| Compound | Symmetry | Theory | Volume [Å³/atom] |
|---|---|---|---|
| orthorhombic Ac2Mg2O5 | Ima2, orthorhombic | r²SCAN+U | 15 |